{"formula": "B2AsSb", "sg": "P-4m2", "xc": "PBEsol on HSE06 bands + spin-orbit coupling", "mobility of electrons parallel to the c axis at T = 300 K [cm²/Vs]": 521.2, "longitudinal electron mobility (parallel to stress, 300 K) [cm²/Vs]": 521.2}
{"formula": "NbRu2Ta2W", "sg": "Cmmm", "xc": "optB86b-vdW", "D(E) averaged from about 0.2 eV below to about 0.2 eV above EF [states/eV per atom]": 0.740}
{"formula": "HfV4", "sg": "C2/m", "case": "on the lattice of HfNb4", "xc": "DFT-r2SCAN", "D(E) averaged from about 0.2 eV below to about 0.2 eV above EF [states/eV per atom]": 1.752}
{"formula": "O4PtSrZn", "sg": "P2/m", "xc": "DFT-HSE06", "polycrystalline transverse sound velocity [km/s]": 2.696, "elastic-constant Debye temperature TD [K]": 374.4}
{"formula": "ordered InAs0.2Sb0.8", "sg": "R3m", "xc": "DFT-PBEsol", "V/N [Å³ per atom]": 33}
{"formula": "RbNaS", "sg": "P4/nmm", "case": "on the lattice of CsNaS", "xc": "DD-PBE0", "calculated VBM–CBM gap [eV]": 3.9}
{"formula": "OSZn2", "sg": "I-42d", "case": "(100)-plane biaxial strain: -3.6%, cell clamped out of plane", "xc": "DFT-PBEsol", "remark": "doubtful: two programs disagree under PBEsol", "strain energy [meV per atom]": 33.68}
{"formula": "Sr2Ni2Si5Ge", "sg": "Amm2", "case": "at 2 GPa", "xc": "r²SCAN+rVV10", "calculated VBM–CBM gap [eV]": 0.0}